Computed values

HSE03 predicts that Ag3 Cl4 Cu1 in P-43m (remark: doubtful: it includes the strain energy of another functional's geometry) has an enthalpy of mixing ΔH_mix from the F-43m end members CuCl and AgCl of 4.323 meV/atom.

GFN1-xTB (tight binding) predicts that Ag1 Cl2 Cu1 in P-4m2 (remark: doubtful: the cell and its end members may not have kept one structure) has an enthalpy of mixing ΔH_mix from the F-43m end members CuCl and AgCl of -11.08 meV/atom.